{"compound": "D019 Al3Y(0001) with one adsorbed H atom per cell", "system": "137 Å² surface supercell", "method": "LAK + Boltzmann transport", "remark": "the same calculation in r2SCAN missed its lab check on pure metals", "1 - p (0 for a specular surface)": 0.479, "thickness-normalised excess resistivity Δρ·d for one surface of a thick film [μΩ cm nm]": 27.44, "effective diffuse-scattering area per defect [Å²]": 21.7, "resistivity-thickness product increment from surface defects, per unit areal density (1 nm⁻²), referenced to the clean surface [μΩ cm nm]": 12.45}
{"compound": "atomically rough fcc Ir(111) (Ir adatoms on random lattice sites, θ = 0.75 ML)", "system": "configurational average (2 samples), supercell area A = 102 Å²", "method": "r²SCAN + Boltzmann transport", "remark": "this method missed its lab check", "1 - p (0 for a specular surface)": 0.838, "thickness-normalised excess resistivity Δρ·d for one surface of a thick film [μΩ cm nm]": 4.91}
{"compound": "annealed Cl adlayer on CsCl-type IrAl(110), randomly deposited, areal density 4.0 atoms/nm²", "system": "configurational average (2 samples), supercell area A = 101 Å²", "method": "PBEsol + SOC + Boltzmann transport", "remark": "the same calculation in r2SCAN missed its lab check on pure metals; a wider cell would probably scatter more", "1 - p (0 for a specular surface)": 0.369, "direction-averaged (ρ − ρ_bulk)·d per surface of a thick film [μΩ cm nm]": 16.00, "thickness-normalized surface resistivity contribution, Δρ·t per surface, thick film, [001] current direction [μΩ cm nm]": 10.82, "thickness-normalized surface resistivity contribution, Δρ·t per surface, thick film, [1-10] current direction [μΩ cm nm]": 21.02}
{"compound": "D019 Al3Y(0001) under a thin melt-quenched Al2O3 layer", "system": "51 atoms/nm² layer, averaged over 2 samples, 137 Å² surface cell", "method": "r²SCAN + Boltzmann transport", "remark": "this method missed its lab check on pure metals; a learned potential made the layer", "1 - p (0 for a specular surface)": 0.804, "thickness-normalised excess resistivity Δρ·d for one surface of a thick film [μΩ cm nm]": 48.21}
{"compound": "fcc Al(111) under a thin melt-quenched SiO2 layer deposited with about 4 extra O atoms per nm²", "system": "42 atoms/nm² layer, averaged over 2 samples, 111 Å² surface cell", "method": "PBEsol + Boltzmann transport", "remark": "the same calculation in r2SCAN missed its lab check; a learned potential made the layer", "1 - p (0 for a specular surface)": 0.884, "thickness-normalised excess resistivity Δρ·d for one surface of a thick film [μΩ cm nm]": 7.90}
{"compound": "fcc Rh(100) with one surface Rh vacancy per cell", "system": "116 Å² surface supercell", "method": "LAK + Boltzmann transport", "remark": "the same calculation in r2SCAN missed its lab check", "1 - p (0 for a specular surface)": 0.661, "thickness-normalised excess resistivity Δρ·d for one surface of a thick film [μΩ cm nm]": 4.36, "effective diffuse-scattering area per defect [Å²]": 25.6, "resistivity-thickness product increment from surface defects, per unit areal density (1 nm⁻²), referenced to the clean surface [μΩ cm nm]": 1.69}
{"compound": "atomically rough fcc Al(100) (Al adatoms on random lattice sites, θ = 0.5 ML)", "system": "configurational average (2 samples), supercell area A = 128 Å²", "method": "r²SCAN + Boltzmann transport", "remark": "this method missed its lab check", "1 - p (0 for a specular surface)": 0.657, "thickness-normalised excess resistivity Δρ·d for one surface of a thick film [μΩ cm nm]": 7.43}
{"compound": "(111) surface of L1_2 Al3Lu with one C adatom per cell", "system": "120 Å² surface supercell", "method": "LAK + Boltzmann transport", "remark": "the same calculation in r2SCAN missed its lab check on pure metals", "1 - p (0 for a specular surface)": 0.593, "thickness-normalised excess resistivity Δρ·d for one surface of a thick film [μΩ cm nm]": 13.11, "effective diffuse-scattering area per defect [Å²]": -6.0, "resistivity-thickness product increment from surface defects, per unit areal density (1 nm⁻²), referenced to the clean surface [μΩ cm nm]": -1.33}
{"compound": "thin melt-quenched TiN liner on bcc W(110)", "system": "44 atoms/nm² layer, averaged over 2 samples, 114 Å² surface cell", "method": "LAK + Boltzmann transport", "remark": "the same calculation in r2SCAN missed its lab check; a learned potential made the layer; so thin a layer can crystallize, which makes the result depend on the cell", "1 - p (0 for a specular surface)": 0.637, "direction-averaged (ρ − ρ_bulk)·d per surface of a thick film [μΩ cm nm]": 10.40, "thickness-normalized surface resistivity contribution, Δρ·t per surface, thick film, [001] current direction [μΩ cm nm]": 14.09, "thickness-normalized surface resistivity contribution, Δρ·t per surface, thick film, [1-10] current direction [μΩ cm nm]": 6.70}
{"compound": "bcc Mo(211) roughened by 0.5 monolayer of its own atoms on random lattice sites", "system": "mean of 2 samples, 146 Å² surface cell", "method": "r²SCAN + Boltzmann transport", "remark": "this method missed its lab check", "1 - p (0 for a specular surface)": 0.771, "direction-averaged (ρ − ρ_bulk)·d per surface of a thick film [μΩ cm nm]": 8.85, "thickness-normalized surface resistivity contribution, Δρ·t per surface, thick film, [1-1-1] current direction [μΩ cm nm]": 7.55, "thickness-normalized surface resistivity contribution, Δρ·t per surface, thick film, [01-1] current direction [μΩ cm nm]": 10.14}
{"compound": "bcc W(110) with a single Si adatom per supercell", "system": "114 Å² surface supercell", "method": "LAK + Boltzmann transport", "remark": "the same calculation in r2SCAN missed its lab check", "1 - p (0 for a specular surface)": 0.313, "direction-averaged (ρ − ρ_bulk)·d per surface of a thick film [μΩ cm nm]": 5.11, "thickness-normalized surface resistivity contribution, Δρ·t per surface, thick film, [001] current direction [μΩ cm nm]": 6.95, "thickness-normalized surface resistivity contribution, Δρ·t per surface, thick film, [1-10] current direction [μΩ cm nm]": 3.27, "effective diffuse-scattering area per defect [Å²]": 32.4, "resistivity-thickness product increment from surface defects, per unit areal density (1 nm⁻²), referenced to the clean surface [μΩ cm nm]": 5.29}
{"compound": "hcp Ru(10-10) roughened by 0.5 monolayer of its own atoms on random lattice sites and then with 7.6 O atoms per nm², deposited at random and annealed", "system": "mean of 2 samples, cut with its top layer 0.78 Å above the next, 92 Å² surface cell", "method": "r²SCAN + Boltzmann transport", "remark": "this method missed its lab check", "1 - p (0 for a specular surface)": 0.830, "direction-averaged (ρ − ρ_bulk)·d per surface of a thick film [μΩ cm nm]": 5.61, "thickness-normalized surface resistivity contribution, Δρ·t per surface, thick film, [1-210] current direction [μΩ cm nm]": 7.69, "thickness-normalized surface resistivity contribution, Δρ·t per surface, thick film, [0001] current direction [μΩ cm nm]": 3.55}
{"compound": "silicon-terminated NiSi2(111) (C1, CaF2 prototype) carrying one chemisorbed or physisorbed Ti atom per cell", "system": "surface termination: first layer 0.78 Å above second layer ((Ni)), surface unit cell area 151 Å²", "method": "r²SCAN + Boltzmann transport", "remark": "this method missed its lab check on pure metals", "1 - p (0 for a specular surface)": 0.598, "thickness-normalised excess resistivity Δρ·d for one surface of a thick film [μΩ cm nm]": 18.14, "effective diffuse-scattering area per defect [Å²]": 15.5, "resistivity-thickness product increment from surface defects, per unit areal density (1 nm⁻²), referenced to the clean surface [μΩ cm nm]": 4.70}
{"compound": "NiAl(110) (CsCl structure type) with a single C atom adsorbed per surface supercell", "system": "93 Å² surface supercell", "method": "LAK + Boltzmann transport", "remark": "the same calculation in r2SCAN missed its lab check on pure metals", "1 - p (0 for a specular surface)": 0.624, "direction-averaged (ρ − ρ_bulk)·d per surface of a thick film [μΩ cm nm]": 8.68, "thickness-normalized surface resistivity contribution, Δρ·t per surface, thick film, [001] current direction [μΩ cm nm]": 4.12, "thickness-normalized surface resistivity contribution, Δρ·t per surface, thick film, [1-10] current direction [μΩ cm nm]": 13.27, "effective diffuse-scattering area per defect [Å²]": 36.9, "resistivity-thickness product increment from surface defects, per unit areal density (1 nm⁻²), referenced to the clean surface [μΩ cm nm]": 5.14}
{"compound": "Hf-terminated CuAl2-type Hf2Si(110) with a flat, clean surface", "system": "cut with its top layer 0.87 Å above the next (Si) layer, primitive surface cell", "method": "PBEsol + SOC + Boltzmann transport", "remark": "the same calculation in r2SCAN missed its lab check on pure metals", "1 - p (0 for a specular surface)": 0.274, "direction-averaged (ρ − ρ_bulk)·d per surface of a thick film [μΩ cm nm]": 8.74, "thickness-normalized surface resistivity contribution, Δρ·t per surface, thick film, [001] current direction [μΩ cm nm]": 5.32, "thickness-normalized surface resistivity contribution, Δρ·t per surface, thick film, [1-10] current direction [μΩ cm nm]": 12.13, "1 - p, unrelaxed (0 for a specular surface)": 0.260, "Δρ·d per surface, thick-film limit, p = 0 [μΩ cm nm]": 31.90}
{"compound": "P-3m1 Pt2Al3(01-12) roughened by 0.5 monolayer of its own atoms on random lattice sites", "system": "configurational average (2 samples), supercell area A = 151 Å²", "method": "r²SCAN + Boltzmann transport", "remark": "this method missed its lab check on pure metals", "1 - p (0 for a specular surface)": 0.832, "direction-averaged (ρ − ρ_bulk)·d per surface of a thick film [μΩ cm nm]": 24.04, "thickness-normalized surface resistivity contribution, Δρ·t per surface, thick film, [2-1-10] current direction [μΩ cm nm]": 18.22, "thickness-normalized surface resistivity contribution, Δρ·t per surface, thick film, [01-1-1] current direction [μΩ cm nm]": 29.88}